Computed values

amorphous ternary oxide containing gallium and zinc in a mole ratio of 1 to 1, H atom (neighbours Zn at 2.05 Å (which has 3 O); nearest O at 2.64 and 2.89 Å; H at 0.764 Å) at an O vacancy holding two H (charge +1; as H2; the missing O was bonded to 2 Ga and 2 Zn; nearest metals Ga at 1.9 Å, Zn at 2.4 Å, Zn at 3.0 Å, Zn at 3.0 Å and Ga at 3.1 Å) by r2SCAN meta-GGA (remark: a learned potential made the glass; this form is never the stable one in HSE06) → integrated s spin density within the atom's PAW sphere -0.002 electrons
amorphous InGaZnO4, O atom (neighbours Ga at 1.90 Å (which has 5 O), Zn at 1.98 Å (5 O), In at 2.10 Å (4 O); H at 2.25 Å; 2.25 Å from the defect) at an O vacancy holding two H (charge +1; as two H on metals; the missing O was bonded to 2 In, 1 Ga and 1 Zn; nearest metals In at 2.1 Å, Zn at 2.2 Å, Ga at 2.3 Å, In at 2.7 Å and Zn at 3.1 Å) by r2SCAN meta-GGA (remark: a learned potential made the glass; the structure isn't a minimum in HSE06; this form is never the stable one in HSE06) → integrated s spin density within the atom's PAW sphere 0.005 electrons, p component of the local spin magnetization in the PAW sphere 0.096 electrons
amorphous In-Ga-Zn oxide (In:Ga:Zn = 1:3:2), O atom (neighbours Ga at 1.86 Å (which has 3 O), Ga at 1.88 Å (4 O), In at 2.23 Å (5 O); 3.09 Å from the defect) at an O vacancy (charge +1; the missing O was bonded to 1 In, 1 Ga and 1 Zn; nearest metals Ga at 1.7 Å, Zn at 2.0 Å, In at 2.5 Å, Ga at 3.1 Å and In at 3.4 Å) by LAK on r²SCAN geometries (remark: a learned potential made the glass; this form is never the stable one in HSE06) → integrated s spin density within the atom's PAW sphere 0.006 electrons, p component of the local spin magnetization in the PAW sphere 0.074 electrons
amorphous In-Ga-Zn oxide (In:Ga:Zn = 1:1:2), In atom (neighbours O at 2.10, 2.11, 2.27 and 2.31 Å; nearest metal Zn at 3.11 Å; 1.95 Å from the defect) with the most spin in its sphere at an O vacancy (charge +1; the missing O was bonded to 2 In and 2 Zn; nearest metals In at 2.0 Å, Zn at 2.0 Å, In at 2.5 Å, Zn at 2.6 Å and Zn at 3.5 Å) by r2SCAN meta-GGA (remark: a learned potential made the glass; this form is never the stable one in HSE06) → integrated s spin density within the atom's PAW sphere 0.150 electrons, p component of the local spin magnetization in the PAW sphere 0.113 electrons, d spin density integrated over the atom's PAW sphere -0.001 electrons
amorphous InGaZnO_x (In/Ga/Zn molar ratio 1/2/1), O atom (neighbours Zn at 1.97 Å (which has 4 O), Ga at 1.99 Å (3 O), In at 2.11 Å (6 O), In at 2.43 Å (6 O); 3.01 Å from the defect) at an O vacancy (charge +1; the missing O was bonded to 3 Ga; nearest metals Ga at 1.7 Å, Ga at 2.7 Å, Ga at 3.2 Å, Zn at 3.3 Å and Zn at 3.4 Å) by HSE06 on r²SCAN geometries (remark: a learned potential made the glass; this form is never the stable one in HSE06) → integrated s spin density within the atom's PAW sphere 0.010 electrons, p component of the local spin magnetization in the PAW sphere 0.041 electrons
amorphous In-Ga-Zn oxide (In:Ga:Zn = 1:3:6), Ga atom (neighbours O at 1.78, 1.80 and 1.86 Å; nearest metal Zn at 2.88 Å; 1.83 Å from the defect) at an O vacancy (charge +1; the missing O was bonded to 1 Ga and 3 Zn; nearest metals Ga at 1.8 Å, Zn at 1.9 Å, Zn at 2.1 Å, Zn at 2.6 Å and Ga at 3.1 Å) by HSE06 on r²SCAN geometries (remark: a learned potential made the glass; this form is never the stable one in HSE06) → integrated s spin density within the atom's PAW sphere 0.033 electrons, p component of the local spin magnetization in the PAW sphere 0.054 electrons, d spin density integrated over the atom's PAW sphere 0.023 electrons
amorphous ternary oxide containing indium and zinc in a mole ratio of 1 to 2, O atom (neighbours Zn at 1.95 Å (which has 4 O), Zn at 1.96 Å (4 O), Zn at 2.06 Å (5 O), In at 2.08 Å (3 O); 4.86 Å from the defect) at an O vacancy holding one H (charge 0; as H on metal; the missing O was bonded to 3 Zn; nearest metals Zn at 1.6 Å, Zn at 1.7 Å, Zn at 2.8 Å, Zn at 3.1 Å and In at 3.2 Å) by HSE06 on r²SCAN geometries (remark: a learned potential made the glass; this form is never the stable one in HSE06) → integrated s spin density within the atom's PAW sphere 0.005 electrons, p component of the local spin magnetization in the PAW sphere 0.069 electrons
amorphous InGaZnO_x (In/Ga/Zn molar ratio 1/1/4), Zn atom (neighbours O at 1.88, 1.97, 2.03 and 2.17 Å; H at 1.83 Å; nearest metal Zn at 2.84 Å; 1.83 Å from the defect) at interstitial H (charge 0; as H on metal; nearest metals Zn at 1.8 Å, Zn at 2.1 Å, Ga at 2.4 Å, Zn at 2.4 Å and Zn at 2.9 Å) by HSE06 on r²SCAN geometries (remark: a learned potential made the glass; this form is never the stable one in HSE06) → integrated s spin density within the atom's PAW sphere -0.007 electrons, p component of the local spin magnetization in the PAW sphere 0.004 electrons, d spin density integrated over the atom's PAW sphere 0.051 electrons
amorphous ternary oxide containing gallium and zinc in a mole ratio of 5 to 1, Ga atom (neighbours O at 1.87, 1.89, 1.92, 1.95 and 1.97 Å; nearest metal Ga at 2.82 Å; 4.1 Å from the defect) at an O vacancy (charge +1; the missing O was bonded to 3 Ga; nearest metals Ga at 2.0 Å, Ga at 2.4 Å, Ga at 2.5 Å, Ga at 3.1 Å and Zn at 3.5 Å) by HSE06 on r²SCAN geometries (remark: a learned potential made the glass; this form is never the stable one in HSE06) → integrated s spin density within the atom's PAW sphere 0.002 electrons, p component of the local spin magnetization in the PAW sphere 0.000 electrons, d spin density integrated over the atom's PAW sphere 0.001 electrons
amorphous InGaZnO_x (In/Ga/Zn molar ratio 2/3/1), O atom (neighbours Ga at 1.82 Å (which has 3 O), Ga at 1.85 Å (4 O), Zn at 1.95 Å (4 O); 3.03 Å from the defect) at an O vacancy (charge +1; the missing O was bonded to 2 In and 2 Ga; nearest metals Ga at 1.9 Å, In at 2.3 Å, Ga at 2.5 Å, In at 2.8 Å and In at 3.6 Å) by HSE06 on r²SCAN geometries (remark: a learned potential made the glass; it may ionize in a larger cell; this form is never the stable one in HSE06) → integrated s spin density within the atom's PAW sphere 0.004 electrons, p component of the local spin magnetization in the PAW sphere 0.035 electrons
amorphous In-Ga oxide (In:Ga = 2:1), O atom (neighbours Ga at 1.82 Å (which has 3 O), In at 2.12 Å (5 O), In at 2.21 Å (6 O); 3.5 Å from the defect) at an O vacancy (charge +1; the missing O was bonded to 1 In and 2 Ga; nearest metals Ga at 2.1 Å, Ga at 2.5 Å, In at 2.6 Å, In at 3.3 Å and Ga at 3.3 Å) by HSE06 on r²SCAN geometries (remark: a learned potential made the glass; it may ionize in a larger cell; this form is never the stable one in HSE06) → integrated s spin density within the atom's PAW sphere 0.004 electrons, p component of the local spin magnetization in the PAW sphere 0.038 electrons
amorphous ternary oxide containing indium and zinc in a mole ratio of 1 to 3, O atom (neighbours Zn at 1.96 Å (which has 3 O), In at 2.12 Å (5 O), Zn at 2.20 Å (4 O), In at 2.24 Å (6 O); 2.62 Å from the defect) at an O vacancy (charge +1; the missing O was bonded to 4 Zn; nearest metals Zn at 1.7 Å, Zn at 2.0 Å, Zn at 2.4 Å, Zn at 2.5 Å and Zn at 3.4 Å) by LAK on r²SCAN geometries (remark: a learned potential made the glass; this form is never the stable one in HSE06) → integrated s spin density within the atom's PAW sphere 0.006 electrons, p component of the local spin magnetization in the PAW sphere 0.036 electrons